First-principles data

Compound, Symmetry, Method, Volume [Å³ per atom]
ordered Mg0.25Zn0.75Te, Pmn2_1, r2SCAN+rVV10, 29.5